Q: What does rev-vdW-DF2 give for TaHCl4(ads) → TaCl4(ads) + H(ads) on Al-terminated Al3Ta(110)?
A: The Ta-H bond length in the transition state (breaking bond) is 2.40 Å, the TS imaginary mode frequency with a frozen slab (absolute value) is 511 cm-1, the transition-state net Bader charge of the adsorbate is -2.36 e and the ZPE correction to Ea,fwd is -0.04 eV.